DFT results

At the transition-state theory on r²SCAN+rVV10 level, (1,3-cyclohexadiene)(p-cymene)ruthenium adsorbed on a full inhibitor layer of (dimethylamino)trimethylsilane (bound by SiMe3(NMe2) + H* → SiC3H9* + C2H7N; 2.8 per nm²), less one molecule per cell, on OH-terminated amorphous SiO$_{2}$ (4.1 OH nm⁻²) (supercell area 1.45 nm², p$_{gas}$ = 10 Pa) (remark: not checked against measurements; one patch of a glass that a learned potential made; the slab has a lower form; with estimated vibrations) shows a log10 of the equilibrium fractional coverage of the molecular (non-dissociated) precursor state at 250 °C, ignoring its reactions of -7.2. At the transition-state theory on r²SCAN+rVV10 level, HfCl4 adsorbed on a full inhibitor layer of thiophene (bound by thiophene → C4H4S*; 2.5 per nm²), less one molecule per cell, on bare Ru(0001) (1.57 nm² cell, gas at 10 Pa) (remark: not checked against measurements; with estimated vibrations) shows a log10 of the equilibrium fractional coverage of the molecular (non-dissociated) precursor state at 250 °C, ignoring its reactions of 0.0. At the transition-state theory on optB88-vdW//r²SCAN+rVV10 level, MoCl5 adsorbed on a full inhibitor layer of 1-octanethiol (bound by OctSH + OH* → C8H17S* + H2O; 4.5 per nm²) on OH-terminated amorphous Al$_{2}$O$_{3}$ (7.2 OH nm⁻²) (supercell area 1.11 nm², p$_{gas}$ = 10 Pa) (remark: not checked against measurements; one patch of a glass that a learned potential made; the slab has a lower form; with estimated vibrations) shows a log10 of the equilibrium fractional coverage of the molecular (non-dissociated) precursor state at 400 °C, ignoring its reactions of -8.4. According to transition-state theory on ωB97M-V//r²SCAN+rVV10, MoO2Cl2 adsorbed on a full inhibitor layer of CF3COOH (bound by CF3COOH + NH2* → C2O2F3* + NH3; 3.4 per nm²) on a-Si$_{3}$N$_{4}$ with 4.3 NH$_{2}$/nm² and 4.3 NH/nm² (supercell area 1.16 nm², p$_{gas}$ = 10 Pa) (remark: not checked against measurements; one patch of a glass that a learned potential made; the slab has a lower form; with estimated vibrations) has a log10 of the equilibrium fractional coverage of the molecular (non-dissociated) precursor state at 400 °C, ignoring its reactions of -7.5. According to transition-state theory on optB88-vdW//r²SCAN+rVV10, Mo(CO)6 adsorbed on a full inhibitor layer of thiophene (bound by thiophene → C4H4S*; 2.7 per nm²), less one molecule per cell, on W (110), bare (supercell area 1.48 nm², p$_{gas}$ = 10 Pa) (remark: not checked against measurements; with estimated vibrations) has a log10 of the equilibrium fractional coverage of the molecular (non-dissociated) precursor state at 250 °C, ignoring its reactions of -6.9. According to transition-state theory on r²SCAN+rVV10, bis(acetylacetonato)dioxomolybdenum adsorbed on a full inhibitor layer of (dimethylamino)trimethylsilane (bound by SiMe3(NMe2) → SiC5H14N* + ½ H2; 2.0 per nm²), less one molecule per cell, on Mo (110), bare (supercell area 1.54 nm², p$_{gas}$ = 10 Pa) (remark: not checked against measurements; with estimated vibrations) has a log10 of the equilibrium fractional coverage of the molecular (non-dissociated) precursor state at 250 °C, ignoring its reactions of 0.0. At the transition-state theory on rev-vdW-DF2//r²SCAN+rVV10 level, H2 adsorbed on Cu (100), bare (supercell area 1.01 nm², p$_{gas}$ = 10 Pa) (remark: this method missed its lab check on desorption) shows a log10 of the equilibrium fractional coverage of the molecular (non-dissociated) precursor state at 250 °C, ignoring its reactions of -10.1. According to transition-state theory on optB88-vdW//r²SCAN+rVV10, (benzene)(1,3-cyclohexadiene)ruthenium adsorbed on a full inhibitor layer of aniline (bound by aniline → C6H6N* + ½ H2; 4.5 per nm²), less one molecule per cell, on clean TiN(100) surface (supercell area 1.78 nm², p$_{gas}$ = 10 Pa) (remark: not checked against measurements; its electronic state is in doubt; with estimated vibrations) has a log10 of the equilibrium fractional coverage of the molecular (non-dissociated) precursor state at 250 °C, ignoring its reactions of -6.6. According to transition-state theory on r²SCAN+rVV10, (cyclopentadienyl)trimethoxohafnium adsorbed on a full inhibitor layer of bis(dimethylamino)dimethylsilane (bound by SiMe2(NMe2)2 + H* → SiC4H12N* + C2H7N; 1.7 per nm²), less one molecule per cell, on amorphous HfO2 with 6.7 OH per nm² (1.19 nm² cell, gas at 10 Pa) (remark: not checked against measurements; one patch of a glass that a learned potential made; with estimated vibrations) has a log10 of the equilibrium fractional coverage of the molecular (non-dissociated) precursor state at 250 °C, ignoring its reactions of -0.9. At the transition-state theory on r²SCAN+rVV10 level, HfCl4 adsorbed on a full inhibitor layer of ethanol (bound by EtOH → C2H5O* + H*; 5.1 per nm²) on bare C54-TiSi2(001) (1.57 nm² cell, gas at 10 Pa) (remark: not checked against measurements; the slab has a lower form; with estimated vibrations) shows a log10 of the equilibrium fractional coverage of the molecular (non-dissociated) precursor state at 250 °C, ignoring its reactions of -10.1.